Calculated properties

CoSiGe (P4/nbm), 2 + 2 superlattice by DFT-PBEsol => volume 12.7 Å3/atom
BaCaPt4Bi2Sb2 (Pm), 1 + 1 superlattice by DFT (LDA) (remark: doubtful: it includes the strain energy of another functional's geometry) => heat of formation -0.62 eV atom⁻¹
Ta2Zn3Pt3 (Pmm2), 1 + 1 superlattice by AM05 (remark: doubtful: it includes the strain energy of another functional's geometry) => heat of formation -0.37 eV atom⁻¹
CoSe, 2D sheet, two layers, parallel, Se over a hollow by HSEsol => density of states N(E) averaged over approximately EF ± 0.2 eV 0.522 states/eV per atom
Zn2SeS (P-4m2), 1 + 1 superlattice by DFT-PBEsol => me* 0.13 mₑ
TiNb2Cd (P4_2/mmc) by DFT-r2SCAN => heat of formation 0.10 eV atom⁻¹
Ag4Au2InSn (P3m1), 1 + 1 superlattice by DFT-r2SCAN (remark: doubtful: differences from other cells or methods may come from unequal k-meshes, smearings or other settings) => avg. NN distance rNN 2.913 Å, unit-cell parameter a 3.038 Å, c lattice constant 19.20 Å, average distance d_avg from In to the 12 nearest atoms 3.015 Å
Ir2CoNi (I-4m2) by DFT-r2SCAN => heat of formation 0.08 eV atom⁻¹
SiGeS4 (I-4), 1 + 1 superlattice by DFT-PBEsol => ΘD (elastic) 283.1 K
rock-salt SrO (Fm-3m) by AM05 => compression modulus 93 GPa; vs measured: bulk modulus 91.21 GPa (rock salt, single crystal, 298 K, adiabatic, ultrasonic pulse)
ScTiAu2 (Pmm2), 1 + 1 superlattice by DFT-PBEsol => compression modulus 128 GPa
cubic CaGeO3 perovskite by SCAN (remark: doubtful) => directional harmonic mean hole mass ⟨1/mh*⟩⁻¹ 0.933 mₑ
YAuO2 (P6_3/mmc) by MACE-MPA-0 (machine-learned potential) => volume 17.1 Å3/atom
HfMn2As2 (I4/mmm) by OFR2 => density of states N(E) averaged over approximately EF ± 0.4 eV 0.808 states/eV per atom
Nb2S3 (P2_1/m) by DFT-r2SCAN (remark: doubtful: the cell's symmetry or starting geometry may have kept it from a lower structure) => average distance d_avg from S to the 3 nearest atoms 2.495 Å
MoSi (Pnma) by DFT-r2SCAN => heat of formation -0.23 eV atom⁻¹
CoAgCu4 (C2/m), 2 + 2 superlattice by DFT-PBEsol => magnetic moment 0.27 Bohr magnetons per atom
Y4PdPtAl2 (Pmm2), 1 + 1 superlattice by PET-OMat-S (machine-learned potential) => VRH shear modulus G 17.55 GPa, Young's modulus (Voigt–Reuss–Hill average) 48.60 GPa, isotropic Poisson ratio (VRH) 0.385, polycrystalline P-wave velocity 3.878 km s⁻¹, speed of sound (shear waves, polycrystal) 1.679 km s⁻¹, ΘD (elastic) 196.6 K
SnPbMg2Se2Te2 (P3m1), 2 + 2 superlattice by DFT-r2SCAN => heat of formation -0.79 eV atom⁻¹
LaVN2 (P4/mmm) by DFT-r2SCAN => heat of formation -1.34 eV atom⁻¹
BaCaSi4 (P6/mmm), 1 + 1 superlattice by DFT-PBEsol => heat of formation -0.38 eV atom⁻¹
Pd2AgGa (P4/mmm) by r2SCAN+D3(BJ)-ATM => heat of formation -0.46 eV atom⁻¹
Au8CuAgIn2 (Pmmm), 1 + 1 superlattice by DFT-r2SCAN => density of states N(E) averaged over approximately EF ± 0.4 eV 0.294 states/eV per atom
Ca2Ni3CuSiGe (P3m1), 1 + 1 superlattice by WC (remark: doubtful: it includes the strain energy of another functional's geometry) => heat of formation -0.46 eV atom⁻¹